1. amorphous 2:1:3 indium-gallium-zinc oxide, Ga atom (bonded to 4 O; to 5 O without the defect; 2.48 Å from the defect) at an O vacancy (charge +2; the missing O was bonded to 2 Ga and 1 Zn; nearest metals Ga at 1.4 Å, Zn at 2.2 Å, Ga at 2.5 Å, Zn at 2.7 Å and Zn at 2.8 Å): r2SCAN (remark: not checked against measurements; a learned potential made the glass; includes a lasting rearrangement of the glass; without the cell's charged background, about 0.2 eV higher per unit of positive charge; with the core hole its sign may differ) Ga 1s binding energy shift without final-state effects, relative to the Ga average in the defect-free film 0.10 eV, defect-induced initial-state shift in the Ga 1s binding energy of the same atom 0.21 eV
2. amorphous GeSe2, reaction Ge-Se + H2O → Ge-OH + H-Se of one molecule with one Ge-Se bond, at one 2.36 Å bond picked as typical, with the attacked Ge bonded to 4 Se, and the leaving Se to 2 Ge at an angle of 95° to the bond: PBE0-D3(BJ) on r²SCAN+rVV10 geometries (remark: a learned potential made the glass; a higher saddle may lie on the way) theoretical gamma-point energy gap of the simulation cell at the TS geometry 2.21 eV
3. amorphous In-Ga oxide (In:Ga = 3:1), In atom (bonded to 5 O and 1 H; to 6 O without the defect; 1.92 Å from the defect) at an O vacancy holding two H (charge 0; as two H on metals; the missing O was bonded to 4 In; nearest metals In at 2.2 Å, In at 2.2 Å, In at 2.2 Å, In at 2.4 Å and In at 3.7 Å): r2SCAN (remark: not checked against measurements; a learned potential made the glass; with the core hole its sign may differ) In 1s binding energy shift without final-state effects, relative to the In average in the defect-free film 0.44 eV, defect-induced initial-state shift in the In 1s binding energy of the same atom 0.05 eV
4. Sb substituted at the Ta position in non-crystalline TaB₂, sample mean, one value per site: r2SCAN (remark: not checked against measurements; a learned potential made the glass) substitutional defect formation energy (bulk Sb and bulk Ta reservoirs) 5.49 eV
5. amorphous SiO2 with 4.1 OH per nm², reaction O-H* + O-GaCl2* → (O)2GaCl* + HCl (later ligand exchange; following O-H* + GaCl3 → O-GaCl2* + HCl; the grafted Ga is bonded to one O and one OH of the surface), 1.45 nm² cell: rev-vdW-DF2//r²SCAN+rVV10 (remark: r2SCAN+rVV10 missed its lab check on barriers; one patch of a glass that a learned potential made) activation energy 1.35 eV
6. 4H-SiC (P63mc), S on C's site next to interstitial F, 4H polytype, charge 0, spin 1/2, on the hexagonal site of C, about Cs symmetry, nucleus: Si with 4 C at 1.88 to 1.89 Å, 2.73 Å from the atom with the most spin: HSE06 (remark: probably depends on the cell's size; the isotropic part lacks core polarization) smallest-magnitude principal value of the ²⁹Si hyperfine tensor 0.67 MHz, ²⁹Si hyperfine parameter A_2 (principal values ordered by magnitude) 7.09 MHz, largest-magnitude principal value of the ²⁹Si hyperfine tensor 7.12 MHz
7. orthorhombic ZrO₂ (space group Pbca, antipolar), on a (011) polar-phase template at 0% epitaxial strain, each phase in its own minimum-energy orientation: LDA (remark: not checked against measurements) min(a_pc, b_pc, c_pc) 4.990 Å, intermediate pseudocubic lattice parameter 5.034 Å, longest pseudocubic lattice parameter 5.213 Å
8. amorphous 1:2:1 indium-gallium-zinc oxide, Ga atom (bonded to 4 O; 2.40 Å from the defect) at an O vacancy holding two H (charge +2; as one H on metal and a hydroxyl; the missing O was bonded to 1 In, 1 Ga and 1 Zn; nearest metals Zn at 1.9 Å, Ga at 2.1 Å, In at 2.9 Å, Ga at 3.3 Å and Ga at 3.3 Å): r2SCAN (remark: such values missed their lab check; a learned potential made the glass) C_Q (e²qQ/h) of ⁷¹Ga 29.0 MHz, electric field gradient asymmetry parameter 0.32